Computed values

Crystal  Space group  Method  Remark  E_f [eV/atom]
RbK4AuBi2  R-3m  WC  doubtful: it includes the strain energy of another functional's geometry  -0.4
CaSrAgGa  F-43m  MS0  -  -0.3
NaCu3O2  P2  PBEsol  -  -0.6
Y4AsSbBi2  P2/m  r2SCAN  -  -1.4